First-principles data

Q: What does LDA give for the neutral He interstitial in Ga5RuY (P4/mmm) (supercell size: 28 atoms)?
A: The mean density of states in a window of roughly ±0.4 eV centred on EF is 0.313 states/eV per atom.

Q: What does r2SCAN give for a substitutional Cu atom in Cr (chromium) (Im-3m) (substituted fraction x = 1/32)?
A: The mean density of states in a window of roughly ±0.4 eV centred on EF is 0.690 states/eV per atom.